First-principles data

ωB97M-V/SMD//B3LYP-D4 predicts that the second transition state in the aqueous cleavage of the Si-H bond of SiH3-H by NH2O⁻ (3 further explicit waters, etchant at 1 mol/L, associative path; at this point: Si-H breaks and H transfer) has a Si-H Wiberg bond order (bond to the leaving group) of 0.22, an intrinsic atomic orbital charge on the central Si of 0.90 e and an intrinsic atomic orbital charge on the leaving H of -0.27 e.

rev-vdW-DF2 predicts that the band of the antisymmetric deformation of CH3 bonded to Ge (2 modes per cell) at the reacting site before the step CH3* + H* → CH4(g) (at two bonded surface atoms (Ge-CH3 and Ge-H)) on Si(110) covered with hydrogen except at the reacting site (1.3 nm² per periodic cell) has a harmonic wavenumber (intensity-weighted mean) of 1398 cm-1.